At the rev-vdW-DF2 level, CH2CH* → CH2* + CH* on Ru/Si-terminated RuSi(110) with the CsCl structure shows a stretched C–C distance of the dissociating bond in the transition state of 1.97 Å, a magnitude of the imaginary frequency at the transition state in the rigid-slab approximation of 458 cm⁻¹, a transition-state net Bader charge of the adsorbate of -1.56 e and a ZPVE correction to the forward barrier height of -0.06 eV.

At the rev-vdW-DF2 level, the elementary step CH3C(CH2)N* → CH3CN* + CH2* on NiSi(111) with mixed Ni/Si termination (remark: the surface itself rearranges) shows a stretched C–C distance of the dissociating bond in the transition state of 2.18 Å, a magnitude of the imaginary frequency at the transition state in the rigid-slab approximation of 264 cm⁻¹, a transition-state net Bader charge of the adsorbate of -2.70 e and a ZPVE correction to the forward barrier height of -0.11 eV.

According to rev-vdW-DF2, the reaction CH2C(C)CH* → CH2CC* + CH* on Al-terminated RuAl(100) has a stretched C–C distance of the dissociating bond in the transition state of 2.18 Å, a magnitude of the imaginary frequency at the transition state in the rigid-slab approximation of 360 cm⁻¹, a transition-state net Bader charge of the adsorbate of -3.35 e and a ZPVE correction to the forward barrier height of -0.12 eV.

At the rev-vdW-DF2 level, the reaction CCN* → CN* + C* on Si-terminated NiSi2(111) shows a stretched C–C distance of the dissociating bond in the transition state of 2.17 Å, a magnitude of the imaginary frequency at the transition state in the rigid-slab approximation of 320 cm⁻¹, a transition-state net Bader charge of the adsorbate of -2.27 e and a ZPVE correction to the forward barrier height of -0.08 eV.